First-principles data

According to revTPSS, Cr4VNb in F-43m (1 + 1 superlattice) has a N(E) within ~0.4 eV of E_F of 1.166 states/eV per atom.

At the WC level, Sn2Cd2Ir in Aea2 (1 + 1 superlattice) shows a N(E) within ~0.4 eV of E_F of 0.520 states/eV per atom.

According to HSE06 hybrid DFT, ZnMgSrBaN in Pmmm (3 + 3 superlattice) has a N(E) within ~0.4 eV of E_F of 0.572 states/eV per atom.

According to r2SCAN meta-GGA, ordered Pd2Al1.5Ga1.5 in P2/c (2 + 2 superlattice) (remark: doubtful) has a N(E) within ~0.4 eV of E_F of 0.248 states/eV per atom.